DFT results

formula, system, method, remark, "E_B(C 1s) (adsorbate-free surface E_vac = 0, calibrated to one experimental line) [eV]"
"HfO2(001) (monoclinic, clean surface)", "C atom (in C4H10Al; bonded to 2 H, C and Al, and to Hf of the surface) of reacted AlEt3 (split into C4H10Al (on Hf and O) and C2H5 (on Hf)), coverage 0.95 per nm²", r2SCAN ΔSCF on r2SCAN+rVV10 geometries, "its lab check passed, but had no case like this; the surface is metastable, as it has a lower form; other products may be lower", 288.85